At the r2SCAN level, triclinic Au3ScO6 in No. 2 shows an electron effective mass including polaronic renormalisation of 3.2 m₀.
According to r2SCAN, Zr3SnO8 in I-42m has an electron effective mass including polaronic renormalisation of 2.5 m₀ and a polaron-renormalised hole mass of 6.3 m₀.
At the r2SCAN level, orthorhombic Sr2CaMoN4 in No. 31 shows an electron effective mass including polaronic renormalisation of 3.7 m₀.
According to r2SCAN, rhombohedral LaInPO in No. 166 has an electron effective mass including polaronic renormalisation of 2.6 m₀ and a polaron-renormalised hole mass of 2.7 m₀.
According to r2SCAN, LiCaMgSiN3 in C2/m has an electron effective mass including polaronic renormalisation of 2.2 m₀.
According to r2SCAN, monoclinic BaPd(PO4)2 in No. 12 has an electron effective mass including polaronic renormalisation of 5.8 m₀.
According to r2SCAN+rVV10 and r2SCAN, monoclinic SiSe2 in No. 14 has an electron effective mass including polaronic renormalisation of 1.6 m₀, a Fröhlich coupling constant α for holes of 1.38, an E_bind of the hole polaron of 64 meV and a polaron-renormalised hole mass of 5.6 m₀.
According to r2SCAN, BeGeAs2 in I-42d has an electron effective mass including polaronic renormalisation of 0.36 m₀ and a polaron-renormalised hole mass of 0.33 m₀.
At the r2SCAN level, calcite-type AlBO3 in R-3c shows an electron effective mass including polaronic renormalisation of 1.8 m₀.
According to r2SCAN, monoclinic Y3PO3 in No. 12 has an electron effective mass including polaronic renormalisation of 3.0 m₀.
At the r2SCAN level, cubic HfFeRuSi in No. 216 shows an electron effective mass including polaronic renormalisation of 1.2 m₀.
At the r2SCAN level, monoclinic LaAu(CO3)2 in No. 15 shows an electron effective mass including polaronic renormalisation of 4.5 m₀.